When Ca2CdO3 (Immm) is calculated with GGA-PBEsol (remark: without LO-TO splitting), the highest zone-center phonon is 722 cm-1.
When YHfAs (P4/nmm) is calculated with HSE (remark: without LO-TO splitting), the highest zone-center phonon is 206 cm-1.